DFT results

r2SCAN+rVV10 gives SiSeS (#24) a volume of 23.7 Å³/atom.
DFT-r2SCAN gives interstitial H in Gd3Ni (#62) a binding energy of one added H atom of 0.91 eV, a volume that one added H atom takes up of -1.7 Å³ and a change of the cell's net moment with one H atom added of -0.53 μB.
r2SCAN+rVV10 gives spinel cadmium aluminum sulfide a formation energy of -1.15 eV/atom.
DFT-r2SCAN gives CaY2Pd2 (#12) a volume of 25.6 Å³/atom.
vdW-DF3-opt2 predicts that SnSb2Te4 (#166) has a density of 6.41 g/cm³, an energy above competing phases of -1 meV/atom and a states at Fermi level of 0.00 per eV per atom. In the lab, it shows a density of 6.493 g/cm³ (trigonal, calculated from lattice parameters).
VASP (PBEsol with hybrid band edges) gives lithium-doped CuI containing 20 mol% CuBr, with a dopant concentration of 10^17.3 cm⁻³, grown at 350 °C and anion share 0.4 a log10 of the holes per cm³ of 18.20 and a log10 of the compensating charge per cm³ of 18.69.
VASP (PBEsol) gives a crystal of GaAs with zinc doping of 10^19.3 per cm³, thermally annealed at 550 °C following 720 °C growth at anion share 0 under hydrogen at 10^−1 bar a log10 of the holes per cm³ of 19.30, a log10 of the compensating charge per cm³ of 12.47 and a supersaturation of -0.263 eV.
DFT-PBE gives H–Si–O–Si(O)(O)–F dimers a strain and crowding energy of 0.34 eV per dimer and an ionisation energy of 5.66 eV.
DFT-r2SCAN predicts that KNa3Th2P4 (P-3m1) has a formation energy of -0.99 eV/atom.
DFT-PBE gives a (2 1 1)-oriented surface of molybdenum a work function of 4.08 eV. Experiment gives it a work function of 4.6 eV (bcc, single crystal, (211) face, clean surface, relative to the tip's average work function, probe-hole field emission microscopy).
Our DFT code (r2SCAN) gives a 2% compressively strained Ag(100)/MgO/MgO/NiO heterostructure a work function of 3.70 eV, an ordering energy of 120 meV and a work of separation of 0.570 J/m².
DFT-r2SCAN predicts that PtSi39 (#82) has a formation energy of 0.01 eV/atom.
r2SCAN+rVV10 predicts that Cs2SnO2 (#2) has a formation energy of -1.57 eV/atom.
Our DFT code (r2SCAN) predicts that ZnTe containing 1% CdTe, grown at 700 °C at an anion share of 0 and doped with arsenic (10^17.5 cm⁻³) and oxygen (10^17.4 cm⁻³) (remark: an upper limit) has a log10 of the compensating charge per cm³ of 12.
r2SCAN+rVV10 predicts that Mg3Ga2S6 (R3) has a volume of 22.7 Å³/atom.
DFT-r2SCAN predicts that Ni9Cd2B9 (#63) has a volume of 9.2 Å³/atom.
DFT-r2SCAN gives YBe2 (#191) a density of 3.51 g/cm³, an energy above competing phases of 184 meV/atom, a cohesive energy of 3.86 eV/atom and a states at Fermi level of 0.81 per eV per atom.
r2SCAN-D4 predicts that Zn ZIF with 2-Cl linkers containing N at the 4,5-positions has a stiffness under even strain of 10.4 GPa and a largest sphere that fits of 10.6 Å.
DFT-r2SCAN gives AcAgO2 (#166) a density of 7.18 g/cm³ and a cohesive energy of 5.34 eV/atom.
DFT-r2SCAN gives Mn3Fe6Ga3Ge2 (#99) a magnetic moment of 0.00 μB/atom.
vdW-DF-cx predicts that BaSnS2 (P21/m) has a magnetic moment of 0.00 μB/atom.
DFT-PBE gives LaScRu4 (P-3m1) a density of 9.18 g/cm³, an energy above competing phases of 28 meV/atom, a cohesive energy of 6.12 eV/atom and a states at Fermi level of 1.06 per eV per atom.
PBE spin-spin tensor gives charge-neutral VV in 3C-SiC with one germanium atom each in the side and back positions at an applied strain of (0, +2, −2)% a zero-field splitting D of 1409 MHz.
HSE (32% exact exchange) predicts that O in Al24Ga24N48 has an energy over the unstrained binaries of 11 meV per cation.
r2SCAN+rVV10 gives manganous bromide (#164) an exfoliation energy of 12.8 meV/Å².
DFT-r2SCAN gives a (1 1 0)-oriented surface of LiGaSi2N4 (#6) (remark: may be polar) a surface energy of 2.05 J/m2.
DFT-r2SCAN gives BaNiAs (#62) a formation energy of -0.88 eV/atom.
DFT-PBE predicts that a (11-21)-oriented surface of Na2Pt (#191) has a surface energy of 0.21 J/m2.
r2SCAN+rVV10 gives a (10-11)-oriented surface of PdCuPb (#194) (remark: perhaps lowered by a distortion) a surface energy of 0.72 J/m2.
DFT-r2SCAN predicts that LuMg3 (#217) has a magnetic moment of 0.00 μB/atom.
r2SCAN+rVV10 predicts that TaIrTe2 (#156) has a density of 10.01 g/cm³, an energy above competing phases of 91 meV/atom and a cohesive energy of 5.65 eV/atom.
DFT-r2SCAN gives Rb2Cu9S6 (#3) a calculated band gap of 0.00 eV.